Computed values

HfMnO4 (P21/c, #14)
functional: hybrid DFT (HSE06)
magnetic moment: 0.00 μB/atom

Hf3Ni (Cmcm, #63)
functional: r2SCAN+rVV10
theoretical band gap Eg: 0.00 eV